Simulation summary

Formula; Symmetry; Case; Functional; Result
monoclinic Al2Ag5; C2/c, monoclinic; -; v2-sregTM; density of states within about 0.4 eV of the Fermi level 0.273 states/eV per atom
CoNi3SiGe; P-6m2; -; rSCAN; volume 11 Å³ per atom
tetragonal Mg4Na2KCsAs4; I4mm, tetragonal; -; PBE0; calculated smallest direct gap 2.125 eV
Co7Ag; Fmm2; +3% biaxial strain in the (001) plane, other dimensions held; MACE-MPA-0 (machine-learned potential); "energy relative to the unstrained cell 24.69 meV/atom; mean in-plane stress, positive in tension 10.41 GPa"
cubic SnNiTi; F-43m, cubic; lattice fixed to that of ZrNiSn; DFT (PBEsol); net moment 0.0 μB per atom
monoclinic In2O3; C2/m, monoclinic; +3% (001) biaxial strain, out-of-plane dimension fixed; r2SCAN meta-GGA; "mean distance to the nearest neighbour 2.146 Å; shortest distance from In to its first shell of neighbours 2.119 Å; longest distance from In to its first shell of neighbours 2.799 Å"
rhombohedral Fe6Co; R-3m, rhombohedral; lattice fixed to that of CoCu6; vdW-DF2; net moment 1.3 μB per atom
tetragonal AlLaO; P4/nmm, tetragonal; under biaxial strain of +1% in the (001) plane; r2SCAN meta-GGA; "density of states within about 0.2 eV of the Fermi level 0.493 states/eV per atom; energy relative to the unstrained cell 1.498 meV/atom; mean in-plane stress, positive in tension 1.133 GPa"
V2MoS8; Cmm2; at 1.5 GPa; OFR2; density of states within about 0.4 eV of the Fermi level 0.351 states/eV per atom
rhombohedral HfKTe2; R3m, rhombohedral; -; HSE06 hybrid DFT; "density of states within about 0.2 eV of the Fermi level 0.439 states/eV per atom; mean Fermi velocity 5.281 10⁵ m/s"
C8H6I2N2; Pca21; -; MS-PBEl; calculated smallest direct gap 2.711 eV
trigonal Sn4VTe10; P-3m1, trigonal; -; HISS; net moment 0.1 μB per atom